{"formula": "MgYAu2", "sg": "P63/mmc, #194", "case": "(10-10) surface, 12.0 Å film", "xc": "r2SCAN", "mean distance to the nearest neighbour [Å]": 2.781, "distance between the film's outermost nuclei [Å]": 10.46, "shortest distance between two atoms [Å]": 2.703}
{"formula": "V2MoO6", "sg": "P42/mnm, #136", "case": "(0 0 1) surface, 8.2 Å film", "xc": "r2SCAN", "remark": "doubtful: it includes the strain energy of another functional's geometry", "surface energy [J/m2]": 1.26}
{"formula": "iron hemiboride", "sg": "I4/mcm, #140", "case": "(1 0 0) surface, 5.0 Å film", "xc": "HSE06", "theoretical band gap [eV]": 0.00, "lab value": "bulk Fe2B (I4/mcm): band gap = 0 eV (a metal, no gap)"}
{"formula": "SrMg2Ti2O7", "sg": "Imm2, #44", "case": "neutral O-site vacancy (next to 1 Mg and 2 Ti), 24-atom cell", "xc": "r²SCAN+D3(BJ)", "remark": "doubtful: the moment doesn't fit the electron count, so bands are partly filled on this k-mesh", "net spin moment of the cell [μB]": 1.875, "largest spin moment on one atom [μB]": 0.310}
{"formula": "copper(II) tetracyanidoborate", "sg": "C2/m, #12", "xc": "r²SCAN+D3(BJ)", "lattice constant a [Å]": 13.12, "lattice constant b [Å]": 7.256, "lattice constant c [Å]": 5.913, "density [g/cm³]": 1.734, "mean distance to the nearest neighbour [Å]": 1.237, "β of the conventional cell [°]": 93.72}
{"formula": "Ba3Pd7In2", "sg": "C2/m, #12", "xc": "HSE06", "theoretical band gap [eV]": 0.00}
{"formula": "VNi2Ga", "sg": "Fm-3m", "xc": "MGGAC", "density of states within about 0.4 eV of the Fermi level [states/eV per atom]": 0.800}
{"formula": "β-GaSe", "sg": "P63/mmc", "case": "Mo substituting for Ga, 1 in 16", "xc": "SevenNet-0+D3(BJ) (machine-learned potential)", "substitution energy [eV]": 2.20}
{"formula": "Sn5TeSe5", "sg": "P-1", "case": "As substituting for Se (site 1 of 3), 1 in 15", "xc": "PBEsol", "substitution energy [eV]": 1.16}
{"formula": "Cu3Au-type Ni3Sn", "case": "substitutional Ir on the Ni site, 8.33% Ir", "xc": "r²SCAN+SOC", "density of states within about 0.4 eV of the Fermi level [states/eV per atom]": 0.809}
{"formula": "CdAl4SbAs2PSe", "sg": "Pm, #6", "xc": "HSE06", "density [g/cm³]": 4.074, "mean distance to the nearest neighbour [Å]": 2.458, "lattice constant a [Å]": 7.095, "lattice constant b [Å]": 4.092, "lattice constant c [Å]": 17.06, "β of the conventional cell [°]": 97.93}
{"formula": "KRhSe2", "sg": "P-3m1", "xc": "PBEsol", "lowest optical phonon at the zone centre (negative if imaginary) [cm⁻¹]": 96.41}
{"formula": "CdZn4Te5", "sg": "I-4, #82", "case": "(1 0 0) surface, 19.4 Å film", "xc": "PBEsol", "electron affinity [eV]": 4.10}
{"formula": "Mg3Se2S", "sg": "Pm, #6", "xc": "r²SCAN+rVV10", "remark": "doubtful: it includes the strain energy of another functional's geometry", "energy of mixing from MgSe and MgS in the R3m structure [meV/atom]": 6.172}
{"formula": "MnAg8Cu2", "sg": "C2/m, #12", "xc": "HSE06", "net moment [μB/atom]": 0.41}
{"formula": "InAl2P2Sb", "sg": "I-4m2, #119", "case": "(1 0 0) surface, 8.2 Å film", "xc": "r2SCAN", "theoretical band gap [eV]": 1.09}
{"formula": "FeCo4Pd5PtCu", "sg": "Pm", "xc": "HSE06", "remark": "doubtful: the cell isn't fully relaxed", "theoretical band gap [eV]": 0.00}
{"formula": "chalcopyrite silver aluminum diselenide", "case": "substitutional vanadium on the Ag site, 10% V", "xc": "AK13", "net spin moment of the cell [μB]": 4, "largest spin moment on one atom [μB]": 3.141}
{"formula": "Zn5SeTe4", "sg": "I-4m2, #119", "xc": "HSE06", "theoretical widest gap near the Fermi level [eV]": 2.022, "theoretical gap between filled and empty levels [eV]": 2.022}
{"formula": "CrTi2ZrN4", "sg": "I4/mmm", "case": "neutral Cr vacancy, 32-atom cell", "xc": "PBEsol+DMFT", "largest lasting moment of a d shell in the paramagnet [μB]": 2.849, "largest instantaneous moment of a d shell [μB]": 3.131}
{"formula": "Sc4HfCu5", "sg": "P4/mmm", "case": "(110) surface, 9.0 Å film", "xc": "PET-OMAD-S (machine-learned potential)", "surface energy [J/m2]": 1.31}
{"formula": "RbLiCl2", "sg": "Cmcm, #63", "case": "neutral Rb-site vacancy, 48-atom cell", "xc": "PBEsol", "remark": "doubtful: the moment doesn't fit the electron count, so bands are partly filled on this k-mesh", "net spin moment of the cell [μB]": 0.889, "largest spin moment on one atom [μB]": 0.045}
{"formula": "MnFe6Ga", "sg": "P-6m2, #187", "case": "neutral Fe-site vacancy (site 2 of 2), 24-atom cell", "xc": "PBEsol", "remark": "doubtful", "density of states within about 0.4 eV of the Fermi level [states/eV per atom]": 1.054, "spin polarisation near the Fermi level [%]": -6.63, "net spin moment of the cell [μB]": 16.87, "largest spin moment on one atom [μB]": 2.711}
{"formula": "Ba2Cd2Sb3", "sg": "C2/m, #12", "case": "neutral Ba-site vacancy (10-fold site), 28-atom cell", "xc": "r2SCAN", "mean outward shift of the defect site's first shell of neighbours [Å]": -0.011, "largest shift of a host atom [Å]": 0.153}
{"formula": "LaRh6Se8", "sg": "R-3, #148", "case": "neutral antisite Se on the Rh sublattice, 30-atom cell", "xc": "HSE12s", "density of states within about 0.4 eV of the Fermi level [states/eV per atom]": 0.220}
{"formula": "Hf4RuZn3", "sg": "P4/mmm, #123", "case": "(1 1 0) surface, 11.5 Å film", "xc": "LDA", "work function [eV]": 4.02}
{"formula": "Li4Tl2ICl5", "sg": "I-42m, #121", "xc": "HSE06", "bulk modulus [GPa]": 18}
{"formula": "MgHf2S4", "sg": "C2/m", "case": "(001) surface, 16.4 Å film", "xc": "PBEsol", "density of states within about 0.2 eV of the Fermi level [states/eV per atom]": 0.329}
{"formula": "In2STe2", "sg": "Cm, #8", "case": "neutral antisite S on the Te sublattice, 35-atom cell", "xc": "HSE06", "theoretical widest gap near the Fermi level [eV]": 1.913, "theoretical gap between filled and empty levels [eV]": 1.913}
{"formula": "Fe4Ir", "sg": "I4/m, #87", "xc": "TM", "density of states within about 0.2 eV of the Fermi level [states/eV per atom]": 0.841, "spin polarisation near the Fermi level [%]": 13.28, "largest spin moment on one atom [μB]": 2.502}
{"formula": "MgSnIn4S8", "sg": "R3m, #160", "case": "substitutional Hg on the In site (6-fold site), 1 in 8", "xc": "HSE06", "density of states within about 0.4 eV of the Fermi level [states/eV per atom]": 0.104}
{"formula": "Mn4CoCu3Zn8", "sg": "Fmmm, #69", "xc": "SevenNet-0 (machine-learned potential)", "remark": "doubtful: it relaxed to a cell whose proportions differ from the given one's by over 8%", "volume [Å³/atom]": 13.2}